We ran transition-state theory on HSE06-D3(BJ)//r2SCAN+rVV10 with a CCSD(T) cluster correction on the reaction O-H* + SiMe4 → O-SiMe3* + CH4 (first ligand exchange) on α-cristobalite SiO2(101) with 4.9 single silanols per nm² (1.63 nm² cell) (remark: r2SCAN+rVV10 missed its lab check on barriers) and found that its log10 of the rate constant of crossing the barrier in s⁻¹ (from the adsorbed state, 300 °C) is -6.2 and its log10 of the rate constant of crossing the barrier in s⁻¹ (from the adsorbed state, 400 °C) is -3.7.

When the reaction O-H* + Si3H8 → O-SiH2(SiH3)* + SiH4 (first ligand exchange) on hydroxylated α-Al2O3(0001), with 15.3 bridging OH per nm² (1.37 nm² cell) is calculated with transition-state theory on HSE06-D3(BJ)//r2SCAN+rVV10 (remark: r2SCAN+rVV10 missed its lab check on barriers; this method's largest rise lies between other states), the log10 of the rate constant of crossing the barrier in s⁻¹ (from the adsorbed state, 300 °C) is -0.1 and the log10 of the rate constant of crossing the barrier in s⁻¹ (from the adsorbed state, 400 °C) is 1.7.

When the reaction Si-H* + AlH3(NMe3) → Si-AlH2(NMe3)* + H2 (ligand exchange on a hydrogen-ended surface) on hydrogen-passivated Si(100)-2×1 surface with one H bonded to each dimer Si atom (1.18 nm² supercell) is calculated with transition-state theory on HSE06-D3(BJ)//r2SCAN+rVV10 with a CCSD(T) cluster correction (remark: not checked against measurements), the log10 of the rate constant of crossing the barrier in s⁻¹ (from the adsorbed state, 100 °C) is -7.3, the log10 of the rate constant of crossing the barrier in s⁻¹ (from the adsorbed state, 200 °C) is -3.0, the log10 of the rate constant of crossing the barrier in s⁻¹ (from the adsorbed state, 300 °C) is -0.2 and the log10 of the rate constant of crossing the barrier in s⁻¹ (from the adsorbed state, 400 °C) is 1.7.

When the etch step (*N)3Si(OH) + H2O(g) + H2O(g) → (*N)2Si(OH)2 + *NH + H2O(g) (H2O breaking the Si-N back bond, with a second H2O as the proton's relay) on amorphous Si3N4 with 4.3 NH2 and 4.3 NH per nm² (at the Si that starts bonded to O at 1.65, N at 1.73, N at 1.78 and N at 1.79 Å, whose 1.78 Å bond breaks, 1.16 nm² cell) is calculated with transition-state theory on RPBE//r2SCAN+rVV10 (remark: r2SCAN+rVV10 missed its lab check on barriers; a higher saddle may lie on the way; its edge-sharing tetrahedra may be unusually reactive; one patch of a glass that a learned potential made; one site of one small amorphous model; the surface is metastable, as it has a lower form), the log10 of the rate constant of crossing the barrier in s⁻¹ (from the adsorbed state, 25 °C) is -18.7, the log10 of the rate constant of crossing the barrier in s⁻¹ (from the adsorbed state, 250 °C) is -5.8 and the log10 of the rate constant of crossing the barrier in s⁻¹ (from the adsorbed state, 600 °C) is 1.0.

When the etch step (*Ge)2(*GeH)Ge(OH) + H2O(g) + H2O(g) → (*Ge)(*GeH)Ge(OH)2 + *GeH + H2O(g) (H2O breaking the Ge-Ge back bond, with a second H2O as the proton's relay) on hydrogen-passivated Ge(100)-2×1 surface with one hydrogen atom on each dimer atom (1.28 nm² surface cell) is calculated with transition-state theory on HSE06-D3(BJ)//r2SCAN+rVV10 with a ωB97M-V cluster correction (remark: r2SCAN+rVV10 missed its lab check on barriers), the log10 of the rate constant of crossing the barrier in s⁻¹ (from the adsorbed state, 25 °C) is -22.6, the log10 of the rate constant of crossing the barrier in s⁻¹ (from the adsorbed state, 250 °C) is -8.0 and the log10 of the rate constant of crossing the barrier in s⁻¹ (from the adsorbed state, 600 °C) is -0.2.